Calculated properties

When orthorhombic K2BaSi4 (space group Ima2) (-0.75% biaxial strain in the (001) plane) is calculated with HSEsol, the calculated direct band gap is 1.851 eV.
We ran hybrid DFT (HSE06) on monoclinic InSbSeTe2 (space group Cm) (on the lattice of BiSbSeTe2) (remark: doubtful: the step to a band edge, which was taken from another method's bands, may not hold here) and found that its calculated direct band gap is 0.467 eV.
When CsCl-type CsI (space group Pm-3m) (at 4 GPa) is calculated with DFT-PBE (remark: doubtful: the pseudopotential, basis or grid may have caused an error), the calculated direct band gap is 4.585 eV. As measured, CsI (Pm-3m) at ambient pressure has a band gap of 6.4 eV (host lattice of activated phosphor).
We ran WC on an atomically thin sheet of GST124 (GeSb2Te4) and found that its calculated direct band gap is 0.562 eV.
We ran WC on tetragonal ordered Li3SeCl0.5I0.5 (space group P4/mmm) and found that its calculated direct band gap is 3.422 eV.
When luzonite Ga0.75Al0.25As is calculated with DFT (r2SCAN), the calculated direct band gap is 1.301 eV. When Ga0.75Al0.25As (alloy, F-43m) is measured, the band gap is 1.81 eV (film, 300 K, direct, reflectivity).
When orthorhombic Cd3ZnPbSeTe4 (space group C222) (on the lattice of Cd3ZnHgSeTe4) is calculated with DFT-PBE, the calculated direct band gap is 0.829 eV.
We ran DFT-PBE on rhombohedral MgTeO (space group R3) and found that its calculated direct band gap is 0.564 eV.